Calculated properties

r²SCAN ΔSCF on HSE06 geometries predicts that a Zr atom (bonded to 5 O at 2.01 to 2.19 Å and 1 Al at 3.15 Å; 2.1 Å from the defect's centre; 1.0 Å into the amorphous ZrO2 from the interface) at an O vacancy (charge 0; 0.1 Å into the amorphous Al2O3 from the interface) in a stack of ZrO2 on Al2O3 (both amorphous) (remark: atoms' shifts narrowly missed their lab check; one small model of the interface) has a Zr 3d core-level shift with respect to the mean binding energy in the interior of a-ZrO2 without the defect of -0.56 eV. HSE06 ΔSCF on r²SCAN geometries predicts that La on Hf's site next to a vacancy of O in HfZrO4 [Pc] (polar orthorhombic phase, Hf and Zr in alternate (001) planes, charge -3, on the O site with 2 Hf at 2.04 to 2.13 Å and 1 Zr at 2.17 Å, atom: Zr with 6 O at 2.07 to 2.58 Å, 2.0 Å from the defect) (remark: such values missed their lab check, which had only other elements; less sure, as charge may have moved towards the hole) has a Zr 3d BE shift vs. pristine crystal of -2.68 eV. HSE06 ΔSCF predicts that a Zr atom (bonded to 6 O at 2.03 to 2.49 Å and 1 N at 2.06 Å; bonded to the added N; 1.4 Å into the orthorhombic Hf0.5Zr0.5O2 from the interface) at an O vacancy with added N (charge -1; 0.3 Å into the orthorhombic Hf0.5Zr0.5O2 from the interface) in a stack of orthorhombic Hf0.5Zr0.5O2(100)/amorphous SiO2 stack (remark: atoms' shifts narrowly missed their lab check; one small model of the interface; the alloy is an ordered stand-in) has a Zr 3d core-level shift from the average line within undefected orthorhombic-phase Hf0.5Zr0.5O2 of -0.60 eV.